Formula, Symmetry, Case, observed, Method, Remark, Result
InGa3AlAs5, Cm, -, -, hybrid DFT (HSE06), -, calculated largest energy gap near the Fermi level 0.819 eV; calculated E_LUMO − E_HOMO 0.819 eV
cubic Hf4C3N, Pm-3m, -, -, WC, doubtful: it includes the strain energy of another functional's geometry, HfN–HfC mixing energy (Fm-3m endmembers as reference) -55.35 meV/atom
tetragonal YNi2Si2, I4/mmm, "(100) face, 5.9 Å slab", -, DFT-PBE, -, DOS near E_F (about ±0.2 eV) 0.600 states/eV per atom
tetragonal CaBe2Ge2, P4/nmm, "(100) face, 7.9 Å slab", -, WC, doubtful: it includes the strain energy of another functional's geometry, surface energy 1.01 J/m²
rhombohedral SnZnS2, R3m, "nanosheet, 2-layer stack", -, rev-vdW-DF2, doubtful, EA 4.51 eV
tetragonal SiO2, I-4, "(110) face, 6.3 Å slab", SiO2 (amorphous): ionisation energy = 9.4 eV, HSE06@PBE, -, ionization potential 9.54 eV
rhombohedral CdZnTe2, R3m, "(11-20) face, 4.4 Å slab", -, DFT-PBEsol, -, EA 3.24 eV
alpha-PtO2, P-3m1, "nanosheet, 4-layer stack", -, PBE+D3(BJ), -, mean nearest-neighbour distance 2.042 Å; thickness between the outermost atoms 14.49 Å; mean interlayer distance 4.199 Å